DFT results

compound; case; functional; θ_F-Si-F [°]
gaseous SiF2ClBr⁻; doublet, anion of: bromochlorodifluorosilane; ωB97X-D3(BJ); 104